Computed values

PBE0-D3(BJ)//ωB97X-D3(BJ) predicts that the process InCl$_{2}$(NiPr$_{2}$)(g) + e⁻ → InCl$_{2}$(g) + NiPr$_{2}$⁺(g, rearranged) + 2e⁻ (remark: not checked against measurements) has a thermochemical threshold at 0 K of 7.44 eV.
PBE0-D3(BJ)//ωB97X-D3(BJ) predicts that the gas-phase ion-pair formation e⁻ + HNsBu2 → CH3CHNHCH(CH3)CH2CH3⁺ + C2H5⁻ + e⁻ (parent molecule: di-sec-butylamine) (remark: not checked against measurements) has a thermochemical threshold at 0 K of 8.67 eV.